Simulation summary

[r²SCAN] Ta6C3N (R3), B substituting for C (site 3 of 3), 1 in 12: density of states N(E) averaged over approximately EF ± 0.4 eV = 0.376 states/eV per atom
[r²SCAN] Ca2RhPt3Sn4 (P-4m2), neutral Rh-on-Pt antisite (4-fold site), 30-atom cell: density of states N(E) averaged over approximately EF ± 0.4 eV = 0.408 states/eV per atom
[HSE06] Hf₄Cu₁₁Ni (Cm, #8): density of states N(E) averaged over approximately EF ± 0.4 eV = 0.378 states/eV per atom
[r²SCAN] YCuSi (P-6m2), neutral Cu-on-Y antisite, 36-atom cell: density of states N(E) averaged over approximately EF ± 0.4 eV = 0.520 states/eV per atom
[HSE06] D019 Ti3Sn (P63/mmc), Au substituting for Sn, 1 in 6: density of states N(E) averaged over approximately EF ± 0.4 eV = 0.666 states/eV per atom
[PBEsol] Rh₂NiGa₃ (P4/mmm, #123), neutral V_Ni center, 24-atom cell: density of states N(E) averaged over approximately EF ± 0.4 eV = 0.426 states/eV per atom
[r2SCAN+SOC] CaLa₂In₉ (P4/mmm, #123), neutral V_In center (site 4 of 4), 24-atom cell: density of states N(E) averaged over approximately EF ± 0.4 eV = 0.499 states/eV per atom
[SOGGA11] MgRh₂PtB (P4/mmm, #123), neutral Rh_Mg center, 30-atom cell: density of states N(E) averaged over approximately EF ± 0.4 eV = 0.748 states/eV per atom
[HSE06] CaMn₄Al₈ (Immm, #71), neutral V_Al center (12-fold site), 26-atom cell: density of states N(E) averaged over approximately EF ± 0.4 eV = 0.376 states/eV per atom, near-EF spin polarization = -35.48 %, total spin magnetic moment of the cell = 25.91 μ_B, max. atomic spin moment ms = 3.630 μ_B
[HSE06] InAu2Sb (P-6m2): density of states N(E) averaged over approximately EF ± 0.4 eV = 0.297 states/eV per atom
[r²SCAN] Y₃Pd₈Cu (Cm, #8): density of states N(E) averaged over approximately EF ± 0.4 eV = 0.489 states/eV per atom
[r²SCAN] Sc₆Ru₅Fe (C2/m, #12): density of states N(E) averaged over approximately EF ± 0.4 eV = 0.653 states/eV per atom, near-EF spin polarization = -16.16 %, max. atomic spin moment ms = 2.811 μ_B
[HLE17] A15 Mo3Pt (Pm-3n), Ag substituting for Pt, 1 in 8: density of states N(E) averaged over approximately EF ± 0.4 eV = 1.029 states/eV per atom
[r²SCAN] W₂Rh₉Zn (P4/mmm, #123): density of states N(E) averaged over approximately EF ± 0.4 eV = 0.716 states/eV per atom
[r²SCAN] MgSc2Pt2 (P4/mbm), neutral Pt vacancy, 30-atom cell: density of states N(E) averaged over approximately EF ± 0.4 eV = 0.704 states/eV per atom
[r2SCAN+rVV10] FeNiZn₂ (P4mm, #99), Mn_Fe center, 1 in 8: density of states N(E) averaged over approximately EF ± 0.4 eV = 0.457 states/eV per atom, near-EF spin polarization = -36.33 %, total spin magnetic moment of the cell = 27.12 μ_B, max. atomic spin moment ms = 3.672 μ_B
[r²SCAN] ScZrRuCo (F4̄3m, #216), Pd_Co center, 1 in 8: density of states N(E) averaged over approximately EF ± 0.4 eV = 0.398 states/eV per atom, near-EF spin polarization = 18.40 %, total spin magnetic moment of the cell = 4.075 μ_B, max. atomic spin moment ms = 1.352 μ_B
[PBEsol] IrCo₂Al₃ (P4/mmm, #123): density of states N(E) averaged over approximately EF ± 0.4 eV = 0.381 states/eV per atom, near-EF spin polarization = 8.78 %, max. atomic spin moment ms = 0.136 μ_B
[optPBE-vdW] Mn₆Fe₂Co₃Ge (Amm2, #38): density of states N(E) averaged over approximately EF ± 0.4 eV = 0.934 states/eV per atom, near-EF spin polarization = 51.21 %, max. atomic spin moment ms = 2.588 μ_B
[PBEsol] La₄PtPd₃ (Pmm2, #25), In_Pd center (site 2 of 3), 8.33% In: density of states N(E) averaged over approximately EF ± 0.4 eV = 0.775 states/eV per atom
[SCAN] Ti₂NbB₄ (Immm, #71), Sn_Nb center, 1 in 5: density of states N(E) averaged over approximately EF ± 0.4 eV = 0.275 states/eV per atom
[r²SCAN] Ca₂Pd₂Cu (Immm, #71): density of states N(E) averaged over approximately EF ± 0.4 eV = 0.338 states/eV per atom
[HSE06] Zr₃Co₂PdAl₃ (P31m, #157), neutral V_Zr center, 27-atom cell: density of states N(E) averaged over approximately EF ± 0.4 eV = 0.513 states/eV per atom
[PBEsol] Ti₄GaC₃ MAX phase, N_C center (site 2 of 2), 16.7% N: density of states N(E) averaged over approximately EF ± 0.4 eV = 0.316 states/eV per atom
[r²SCAN] SrCaIr2In8 (Pmm2): density of states N(E) averaged over approximately EF ± 0.4 eV = 0.266 states/eV per atom, formation energy referenced to the Pmma phases of SrIrIn₄ and CaIrIn₄ = 1.709 meV per atom
[HSE06] MgTi2Sn (P4/mmm), Pb substituting for Mg, 12.5% Pb: density of states N(E) averaged over approximately EF ± 0.4 eV = 0.599 states/eV per atom
[r²SCAN] Sr₃YAu₄Al₄ (Pm, #6): density of states N(E) averaged over approximately EF ± 0.4 eV = 0.503 states/eV per atom, formation energy referenced to the Pnma phases of SrAuAl and YAuAl = 26.48 meV per atom
[r2SCAN+SOC] A15 Ta₃Sn, Co_Sn center, 6.25% Co: density of states N(E) averaged over approximately EF ± 0.4 eV = 0.928 states/eV per atom
[AM05] MnPd₆In (P4/mmm, #123): density of states N(E) averaged over approximately EF ± 0.4 eV = 0.866 states/eV per atom, near-EF spin polarization = 5.30 %, max. atomic spin moment ms = 3.777 μ_B
[r2SCAN+SOC] La₂Pt₂Au (P4/mbm, #127), neutral Au_La center, 30-atom cell: density of states N(E) averaged over approximately EF ± 0.4 eV = 0.468 states/eV per atom
[r2SCAN+SOC] Sc₅Co₂Ag (Fmmm, #69), Cd_Ag center, 1 in 4: density of states N(E) averaged over approximately EF ± 0.4 eV = 0.951 states/eV per atom
[r²SCAN] Y6Bi2Sb3Te (P-1), W substituting for Sb (site 1 of 2), 1 in 9: density of states N(E) averaged over approximately EF ± 0.4 eV = 0.258 states/eV per atom